formula & system & functional & remark & ³¹P HFC A$_{xx}$ (principal value of smallest magnitude) [MHz] & median-magnitude eigenvalue of A(³¹P) [MHz] & ³¹P A-tensor principal component of greatest magnitude [MHz] \\
\hline
gallium phosphide (GaP) & Ga$_{P}$, charge -1, spin 1/2, about Cs symmetry, nucleus: P with 4 Ga at 2.35 to 2.37 Å, 3.97 Å from the atom with the most spin & HSE06 & the isotropic part lacks core polarization & 24.6 & 26.9 & 61.8 \\